Calculated properties

Compound; System; Method; Remark; Result
amorphous SiO2 with a surface OH concentration of 4.1 × 10¹⁴ cm⁻²; etch step (*O)3SiF + HF(g) + H2O(g) → (*O)2SiF2 + *OH + H2O(g) (HF breaking the Si-O back bond, with H2O as the proton's relay), bonded neighbors of one Si in the initial state: F (1.58 Å), O (1.60 Å), O (1.61 Å), O (1.63 Å), lateral cell area 1.45 nm²; transition-state theory on rev-vdW-DF2//r²SCAN+rVV10; "r2SCAN+rVV10 missed its lab check on barriers; one patch of a glass that a learned potential made; one site of one small amorphous model; the reference surface relaxed to a lower form; the surface is metastable, as it has a lower form"; "log10 of the kinetic constant in s⁻¹ for the adsorbed molecule passing over the barrier at 25 °C -1.8; log10 of the kinetic constant in s⁻¹ for the adsorbed molecule passing over the barrier at 250 °C 3.7; log10 of the kinetic constant in s⁻¹ for the adsorbed molecule passing over the barrier at 600 °C 6.6"
Si0.5Ge0.5(100)-(2×1) with one H per dimer atom; "etch step (*Si)SiF3 + HF(g) + H2O(g) → *SiH + H2O(g) + SiF4(g) (HF breaking the last Si-Si back bond, with H2O as the proton's relay; once the site has reacted with 2 HF), Si site, starting bond distances to F/F/F/Si = 1.58/1.59/1.59/2.33 Å, 1.22 nm² cell"; transition-state theory on ωB97M-V//r²SCAN+rVV10; "r2SCAN+rVV10 missed its lab check on barriers; one random arrangement of the alloy"; "log10 of the kinetic constant in s⁻¹ for the adsorbed molecule passing over the barrier at 25 °C -13.3; log10 of the kinetic constant in s⁻¹ for the adsorbed molecule passing over the barrier at 250 °C -3.4; log10 of the kinetic constant in s⁻¹ for the adsorbed molecule passing over the barrier at 600 °C 1.8"
Si(100)-(2×1) slab fully Cl-capped at the dimers, one Cl per dimer atom; etch step (*Si)2(*SiCl)SiCl → the surface without it + SiCl2(g) (SiCl2 leaving, with its neighbour's Cl), 1.18 nm^2 surface supercell; transition-state theory on RPBE//r²SCAN+rVV10; "r2SCAN+rVV10 missed its lab check on barriers; for the first to leave a perfect terrace; the products lie above the transition state"; "log10[k(25 °C)/s⁻¹] for crossing the barrier -58.9; log10[k(250 °C)/s⁻¹] for crossing the barrier -27.3; log10[k(600 °C)/s⁻¹] for crossing the barrier -10.4"